Simulation summary

GFN1-xTB (tight binding) run on AlGaP₂ in #31 finished: alloy formation enthalpy from the P42/mnm parent compounds AlP and GaP = -41.92 meV per atom